Computed values

ωB97M-V/SMD//B3LYP-D4 gives the aqueous cleavage of the Si-Si bond of SiH-Si at a corner of a ten-atom cage cut from silicon and capped with H, as on a (111) face (a cluster model of silicon) by HF2⁻ with NH4⁺ (3 further explicit waters, etchant at 1 mol/L, its parts already together, associative path) (remark: this method missed its lab check; no saddle was found, so a constrained structure stands in for it) a relative electronic energy of TS2 (Si–Si scission, separated reactants = 0) of 66.2 kJ mol⁻¹.
ωB97M-V/SMD//B3LYP-D4 gives Si-N bond breaking by H2O in the water-solvated SiF3-N(CH3)2 cluster model of SiCN (3 additional explicit water molecules, pure water, associative mechanism) (remark: this method missed its lab check; a structure keeps a stray imaginary mode) a relative electronic energy of TS2 (H transfer, separated reactants as zero) of -17.6 kJ mol⁻¹.